| formula | case | theory | remark | segregation energy from a substitutional site in bulk Rh (negative if bound) [eV] |
|---|---|---|---|---|
| P at the Σ3 (111)[1-10] symmetric tilt grain boundary in fcc Rh | substituting for Rh on the boundary plane, one solute atom per 0.75 nm² | r2SCAN | this method missed its lab check | -0.07 |